Task: estimate the HSE06 hybrid DFT result for a H–N defect pair (H<sub>i</sub>–N<sub>O</sub>) in monoclinic hafnium oxide (#14) (remark: the host may rearrange around N_O–H_i(+6); N_O–H_i(+6) may not be converged; the host may rearrange around N_O(+6); N_O(+6) may not be converged).
Answer: E<sub>b</sub> (> 0 is attractive) for Fermi level at the host's own trapped hole's level -0.96 eV

Task: estimate the HSE06 hybrid DFT result for a Nb–Ge defect pair (Nb<sub>Zr</sub>–Ge<sub>Zr</sub>) in m-zirconia.
Answer: E<sub>b</sub> (> 0 is attractive) for Fermi level at the host's own trapped hole's level 0.00 eV, E<sub>b</sub> (> 0 is attractive) for Fermi level in the middle of the gap 0.24 eV, E<sub>b</sub> (> 0 is attractive) for Fermi level at the conduction band minimum -0.19 eV and E<sub>b</sub> (> 0 is attractive) for neutral pair from neutral constituents 0.16 eV